TPSS predicts that ordered GeS0.5Te0.5 (space group Cm, no. 8) (-1.2% uniaxial strain along [100]) has a computed smallest direct gap of 0.770 eV.
DFT-PBE predicts that a sheet of VS2 has a density of states within about 0.2 eV of the Fermi level of 0.796 states/eV per atom.
DFT-PBEsol gives cubic perovskite RbMgF3 (remark: without LO-TO splitting) a highest zone-center phonon frequency of 401 cm⁻¹.
DFT-PBE gives ilmenite-type ZnGeO3 (space group R-3, no. 148) an elastic constant C33 of 237.3 GPa and an elastic constant C44 of 19.21 GPa.
DFT-PBE gives GaAl2Sb3 (space group Imm2, no. 44) a hole mass (harmonic mean over directions) of 0.108 m_e.
DFT-PBEsol predicts that TaNb2N3 (space group P-3m1, no. 164) has a density of states within about 0.2 eV of the Fermi level of 0.450 states/eV per atom.
DFT-PBEsol gives ThAl (space group Cmcm, no. 63) a density of states within about 0.2 eV of the Fermi level of 1.010 states/eV per atom, a mean Fermi velocity of 3.500 10⁵ m/s, a shear modulus (Hill average) of 33.98 GPa, a Young's modulus (Hill average) of 88.49 GPa, a Poisson's ratio (Hill average) of 0.302 and a longitudinal speed of sound in a polycrystal of 3.795 km/s.
rVV10 gives a sheet of BiSbSeTe2 (+4% biaxial strain in its plane) a hole mass (harmonic mean over directions) of 0.700 m_e, an energy relative to the unstrained cell of 22.73 meV/atom and a mean in-plane stress, positive in tension of 2.625 N/m.
PET-MAD-S 1.6 (machine-learned potential) gives Ga3AlN3P (space group P3m1) (+1.5% biaxial strain in the (0001) plane, other dimensions held) an energy relative to the unstrained cell of 5.727 meV/atom and a mean in-plane stress, positive in tension of 4.511 GPa.
Measurements on Co3O4 (spinel, Fd-3m) find an ordered moment of 3.26 μB (for Co, 4.2 K, Co2+ on tetrahedral A sites). DFT-HSE06 predicts that Co3O4 (space group Fd-3m) (at 4.5 GPa) has a largest spin moment on one atom of 2.640 μB.
DFT-PBEsol predicts that Ba2PbSnO6 (space group P4/mmm, no. 123) (+1% biaxial strain in the (001) plane) has a volume of 15 Å³ per atom.
DFT-PBE gives CdInS2Cl (space group P2/m, no. 10) a hole mass (harmonic mean over directions) of 1.033 m_e.